DFT results

## Nd2RuAl3 (R-3m)
PBE results
remark: 4f moments left out
total magnetic moment per atom: 0.00 Bohr magnetons per atom

## InCr5Te8 (C2/m)
PBE results
total magnetic moment per atom: 0.22 Bohr magnetons per atom

## ThSi2 (I41/amd)
r2SCAN results
total magnetic moment per atom: 0.00 Bohr magnetons per atom

## Co$_2$Mn$_2$As$_3$S (Pm)
PBE results
total magnetic moment per atom: 0.00 Bohr magnetons per atom

## RuCaSiO$_5$ (C2/c)
r2SCAN results
total magnetic moment per atom: 0.00 Bohr magnetons per atom

## ZrTi4N5 (C2/m)
r2SCAN results
total magnetic moment per atom: 0.00 Bohr magnetons per atom

## Fe$_2$Sr$_2$LiN$_3$ (C2/c)
PBE results
total magnetic moment per atom: 0.00 Bohr magnetons per atom

## BaPtP (P213)
r2SCAN results
total magnetic moment per atom: 0.00 Bohr magnetons per atom

## MnSc$_4$Si$_4$ (C2/m)
PBE results
total magnetic moment per atom: 0.00 Bohr magnetons per atom

## Be2AlB2 (R-3m)
r2SCAN results
total magnetic moment per atom: 0.00 Bohr magnetons per atom

## beta-niobium(V) oxynitride
r2SCANh results
total magnetic moment per atom: 0.00 Bohr magnetons per atom

## BaGe$_2$ (barium digermanide) (P6$_3$mc)
r2SCAN results
total magnetic moment per atom: 0.00 Bohr magnetons per atom